DFT results

## t-ZrO<sub>2</sub> (101) on top of monolayer tungsten disulfide
r2SCAN+rVV10 results
remark: an idealized interface; this method failed its lab check
ion-clamped inverse interfacial capacitance C<sub>i</sub>⁻¹: 10.5 m²/F
ΔEOT (frozen ions): 3.6 Å

## P3121 BaZnO2(10-10) on Fd-3m Si(111)
r2SCAN+rVV10 with HSE06 band edges results
VBO (BaZnO<sub>2</sub> relative to Si): -2.24 eV
CBO (BaZnO<sub>2</sub> relative to Si): 0.63 eV

## Hg<sub>0.3125</sub>Mg<sub>0.6875</sub>Se<sub>0.6875</sub>Te<sub>0.3125</sub>/In<sub>0.3125</sub>Al<sub>0.6875</sub>As<sub>0.3125</sub>Sb<sub>0.6875</sub> interface, strained to GaSb (110)
HSE06 with spin–orbit coupling results
remark: this method failed a lab check: barrier for electrons
CBO (In<sub>0.3125</sub>Al<sub>0.6875</sub>As<sub>0.3125</sub>Sb<sub>0.6875</sub> relative to Hg<sub>0.3125</sub>Mg<sub>0.6875</sub>Se<sub>0.6875</sub>Te<sub>0.3125</sub>): 0.800 eV

## Pt<sub>2</sub>Si(001)/Si(001) interface with B substituted for Si, 1.69×10¹⁴ cm⁻²
HSE06 results
remark: an idealized interface; the same calculation in r2SCAN failed its lab check
n-SBH shift relative to the undoped interface: 0.71 eV